## W-Rh compound W4Rh (space group I4/m)
DFT (PBEsol) results
elastic tensor component C33: 401.1 GPa
elastic tensor component C44: 124.4 GPa
direction-averaged Drude plasma frequency: 5.066 eV
basal-plane Drude plasma energy ħω_p: 4.995 eV
ωp ∥ c: 5.205 eV
directionally averaged resistivity–mean free path product: 8.257 10⁻¹⁶ Ω m²

## copper gallium sulfide Cu3GaS4 (space group I-42m)
DFT (PBEsol) results
elastic tensor component C33: 117.2 GPa
elastic tensor component C44: 37.97 GPa
VRH Poisson's ratio: 0.373
longitudinal sound speed in the polycrystalline material: 5.244 km/s
polycrystalline transverse sound velocity: 2.361 km/s
Debye temperature from elastic constants: 304.9 K

## Ca2RhCuN (space group P4/mmm)
hybrid DFT (HSE06) results
elastic tensor component C33: 333.6 GPa
elastic tensor component C44: 30.29 GPa
VRH Poisson's ratio: 0.266
longitudinal sound speed in the polycrystalline material: 5.455 km/s
polycrystalline transverse sound velocity: 3.079 km/s
Debye temperature from elastic constants: 383.9 K

## strontium silver palladium germanide SrAgPdGe2 (space group I-4m2)
DFT (PBEsol) results
elastic tensor component C33: 128.6 GPa
elastic tensor component C44: 40.67 GPa
direction-averaged Drude plasma frequency: 5.351 eV
basal-plane Drude plasma energy ħω_p: 4.827 eV
ωp ∥ c: 6.270 eV
directionally averaged resistivity–mean free path product: 12.68 10⁻¹⁶ Ω m²

## Sn3S3Se2Te (space group P3m1)
rVV10 results
elastic tensor component C33: 32.34 GPa
elastic tensor component C44: 8.10 GPa
VRH Poisson's ratio: 0.313

## HfZrIn (space group P63/mmc)
DFT (PBEsol) results
elastic tensor component C33: 205.9 GPa
elastic tensor component C44: 49.71 GPa
max. Γ phonon freq. (computed cell): 172.1 1/cm
mixing energy relative to Zr2In and Hf2In in the P63/mmc structure: 2.983 meV per atom
VRH Poisson's ratio: 0.299
longitudinal sound speed in the polycrystalline material: 4.264 km/s

## strontium rhodium cobalt phosphide SrRhCoP2 (space group I-4m2)
DFT (PBEsol) results
elastic tensor component C33: 104.8 GPa
elastic tensor component C44: 38.07 GPa
VRH Poisson's ratio: 0.290
longitudinal sound speed in the polycrystalline material: 5.060 km/s
polycrystalline transverse sound velocity: 2.750 km/s
Debye temperature from elastic constants: 356.1 K

## LaHfSbO6 (space group P312)
DFT (PBEsol) results
elastic tensor component C33: 148.8 GPa
elastic tensor component C44: 57.09 GPa
VRH Poisson's ratio: 0.323
longitudinal sound speed in the polycrystalline material: 5.498 km/s
polycrystalline transverse sound velocity: 2.814 km/s
Debye temperature from elastic constants: 386.8 K

## Sr-Pt-Ga compound SrPt2Ga3 (space group P6/mmm)
DFT (PBEsol) results
elastic tensor component C33: 225.8 GPa
elastic tensor component C44: 39.76 GPa
VRH Poisson's ratio: 0.341
longitudinal sound speed in the polycrystalline material: 3.926 km/s
polycrystalline transverse sound velocity: 1.931 km/s
Debye temperature from elastic constants: 244.4 K

## TaW4Mo (space group P-3m1)
DFT (PBEsol) results
elastic tensor component C33: 471.9 GPa
elastic tensor component C44: 146.9 GPa
direction-averaged Drude plasma frequency: 7.186 eV
ωp ∥ c: 6.972 eV
directionally averaged resistivity–mean free path product: 8.846 10⁻¹⁶ Ω m²
basal-plane ρλ: 8.704 10⁻¹⁶ Ω m²

## Y-Zn-Al compound YZn2Al2 (space group I4/mmm)
hybrid DFT (HSE06) results
elastic tensor component C33: 145.2 GPa
elastic tensor component C44: 65.31 GPa
VRH Poisson's ratio: 0.215
longitudinal sound speed in the polycrystalline material: 5.729 km/s
polycrystalline transverse sound velocity: 3.450 km/s
Debye temperature from elastic constants: 429.6 K

## Sn2GeSe3 (space group P3m1)
DFT (r2SCAN) results
elastic tensor component C33: 26.78 GPa
elastic tensor component C44: 22.70 GPa
VRH Poisson's ratio: 0.257
longitudinal sound speed in the polycrystalline material: 3.120 km/s
polycrystalline transverse sound velocity: 1.783 km/s
Debye temperature from elastic constants: 197.9 K